Calculated properties

gas-phase DEA reaction e⁻ + TeO → Te⁻ + O by PBE0-D3(BJ)//ωB97X-D3(BJ) (remark: not checked against measurements) => E_th (thermochemical, 0 K) 1.77 eV
reaction SiFCl2Br(g) + e⁻ → SiFClBr⁺(g) + Cl(g) + 2e⁻ by CCSD(T)//ωB97X-D3(BJ) (remark: not checked against measurements) => E_th (thermochemical, 0 K) 12.75 eV
the gas-phase dissociative ionization e⁻ + Si2H5(NiPr2) → SiH3SiHN(CH(CH3)2)2⁺ + H + 2 e⁻, parent molecule: (diisopropylamino)disilane by CCSD(T)//ωB97X-D3(BJ) (remark: not checked against measurements) => E_th (thermochemical, 0 K) 9.40 eV
gas-phase dissociative ionization e⁻ + Al(OEt)3 → Al(OEt)2 + OEt⁺ (rearranged) + 2 e⁻ by PBE0-D3(BJ)//ωB97X-D3(BJ) (remark: not checked against measurements) => E_th (thermochemical, 0 K) 10.99 eV
gas-phase dissociative ionization e⁻ + 2-C4F8 → CF3CFCFCF2 + F⁺ + 2 e⁻, parent molecule: (E)-octafluoro-2-butene by PBE0-D3(BJ)//ωB97X-D3(BJ) => E_th (thermochemical, 0 K) 22.05 eV
reaction RuH2(CO)3(g) + e⁻ → RuH(CO)3⁺(g) + H(g) + 2e⁻ by B2GP-PLYP-D3(BJ)//ωB97X-D3(BJ) (remark: not checked against measurements) => E_th (thermochemical, 0 K) 10.23 eV
electron-impact dissociative attachment of SiOI2 gas forming SiOI and I⁻ by r²SCAN-D4//ωB97X-D3(BJ) (remark: not checked against measurements) => E_th (thermochemical, 0 K) -0.35 eV
the gas-phase dissociative electron attachment e⁻ + ICl2 → ICl + Cl⁻ by PBE0-D3(BJ)//ωB97X-D3(BJ) (remark: not checked against measurements) => E_th (thermochemical, 0 K) -2.42 eV
gas-phase dissociative ionization e⁻ + BMe(NMe3) → B(NMe3)⁺ + CH3 + 2 e⁻ by PBE0-D3(BJ)//ωB97X-D3(BJ) (remark: not checked against measurements) => E_th (thermochemical, 0 K) 8.81 eV
dissociative electron attachment to gas-phase GaHFCl yielding GaHCl⁻ + F by CCSD(T)//ωB97X-D3(BJ) (remark: not checked against measurements) => E_th (thermochemical, 0 K) 3.54 eV
the gas-phase dissociative ionization e⁻ + SiFI → SiI + F⁺ + 2 e⁻ by B2GP-PLYP-D3(BJ)//ωB97X-D3(BJ) (remark: not checked against measurements) => E_th (thermochemical, 0 K) 23.44 eV
gas-phase dissociative electron attachment e⁻ + BH2(OiPr) → BH(OiPr) + H⁻ by PBE0-D3(BJ)//ωB97X-D3(BJ) (remark: not checked against measurements) => E_th (thermochemical, 0 K) 3.66 eV
the gas-phase dissociative electron attachment e⁻ + CClBr2 → CClBr⁻ + Br by ωB97M-V//ωB97X-D3(BJ) (remark: not checked against measurements) => E_th (thermochemical, 0 K) 0.46 eV
the gas-phase ion-pair formation e⁻ + ScCp2 → ScCp⁺ + Cp⁻ + e⁻ by PBE0-D3(BJ)//ωB97X-D3(BJ) (remark: not checked against measurements) => E_th (thermochemical, 0 K) 8.12 eV
gas-phase dissociative ionization e⁻ + IrCp(C4H6) → IrCp⁺ + 1,3-C4H6 + 2 e⁻, ligand: butadiene by r²SCAN-D4//ωB97X-D3(BJ) (remark: not checked against measurements) => E_th (thermochemical, 0 K) 11.30 eV
gas-phase dissociative ionization e⁻ + AlMe2(GeH3) → AlMe2 + GeH3⁺ + 2 e⁻ by r²SCAN-D4//ωB97X-D3(BJ) (remark: not checked against measurements) => E_th (thermochemical, 0 K) 10.98 eV
gas-phase dissociative ionization e⁻ + Sn(allyl)Cl3 → SnCl3 + allyl⁺ + 2 e⁻ by PBE0-D3(BJ)//ωB97X-D3(BJ) (remark: not checked against measurements) => E_th (thermochemical, 0 K) 10.29 eV
reaction MoCl2(CO)2(g) + e⁻ → MoCl(CO)2⁺(g) + Cl(g) + 2e⁻ by CCSD(T)//ωB97X-D3(BJ) (remark: not checked against measurements; a ground state's spin is unsure) => E_th (thermochemical, 0 K) 11.88 eV
the gas-phase dissociative ionization e⁻ + SbH2(SMe) → SbH(SMe)⁺ + H + 2 e⁻ by PBE0-D3(BJ)//ωB97X-D3(BJ) (remark: not checked against measurements) => E_th (thermochemical, 0 K) 9.99 eV
electron-induced dipolar dissociation of gaseous PbF2 into F⁻ and PbF⁺ by r²SCAN-D4//ωB97X-D3(BJ) (remark: not checked against measurements) => E_th (thermochemical, 0 K) 8.80 eV
electron-induced fragmentation of a free B(SH) molecule into a singly charged boron cation, neutral SH and 2 outgoing electrons by CCSD(T)//ωB97X-D3(BJ) (remark: not checked against measurements) => E_th (thermochemical, 0 K) 12.30 eV
the gas-phase dissociative electron attachment e⁻ + ZnMe(OEt) → ZnMe + OEt⁻ by PBE0-D3(BJ)//ωB97X-D3(BJ) (remark: not checked against measurements) => E_th (thermochemical, 0 K) 2.03 eV
dissociative electron attachment to gas-phase HfS2 yielding HfS⁻ + S by ωB97M-V//ωB97X-D3(BJ) (remark: not checked against measurements) => E_th (thermochemical, 0 K) 3.30 eV
WCl3⁻ + NH2 channel of dissociative attachment to WCl3(NH2) in the gas phase by r²SCAN-D4//ωB97X-D3(BJ) (remark: not checked against measurements) => E_th (thermochemical, 0 K) 1.85 eV
gas-phase DEA channel ReO(OH) + e⁻ → ReO + OH⁻ by CCSD(T)//ωB97X-D3(BJ) (remark: not checked against measurements; some of this molecule's thresholds have a large triples correction; a ground state's spin is unsure; lacks the spin-orbit correction) => E_th (thermochemical, 0 K) 3.19 eV
gas-phase EI fragmentation pathway WOI + e⁻ → WO + I⁺ + 2e⁻ by ωB97M-V//ωB97X-D3(BJ) (remark: not checked against measurements; includes a large, rough spin-orbit shift; a ground state's spin is unsure) => E_th (thermochemical, 0 K) 13.26 eV
gas-phase dissociative electron attachment e⁻ + SiMe3(CH2Ph) → SiMe2(CH2Ph) + CH3⁻ by r²SCAN-D4//ωB97X-D3(BJ) (remark: not checked against measurements) => E_th (thermochemical, 0 K) 3.73 eV
electron-impact dissociative attachment of CBr3I gas forming CBr2I and Br⁻ by PBE0-D3(BJ)//ωB97X-D3(BJ) (remark: not checked against measurements) => E_th (thermochemical, 0 K) -1.12 eV
gas-phase dissociative ionization e⁻ + HfEt(NMe2) → Hf(NMe2) + C2H5⁺ + 2 e⁻ by r²SCAN-D4//ωB97X-D3(BJ) (remark: not checked against measurements; the spin-orbit correction may lower a closed shell slightly too much) => E_th (thermochemical, 0 K) 10.97 eV
electron-impact dissociative attachment of Ta(SiH3)F4 gas forming Ta(SiH3)F3 and F⁻ by PBE0-D3(BJ)//ωB97X-D3(BJ) (remark: not checked against measurements) => E_th (thermochemical, 0 K) 2.64 eV
gas-phase dissociative ionization e⁻ + HfH(NMe2)3 → HfH(NMe2)2⁺ + NMe2 + 2 e⁻ by r²SCAN-D4//ωB97X-D3(BJ) (remark: not checked against measurements) => E_th (thermochemical, 0 K) 9.82 eV
gas-phase ion-pair formation e⁻ + Mo(NtBu)H2 → MoH2⁻ + NtBu⁺ (rearranged) + e⁻ by B2GP-PLYP-D3(BJ)//ωB97X-D3(BJ) (remark: not checked against measurements) => E_th (thermochemical, 0 K) 9.87 eV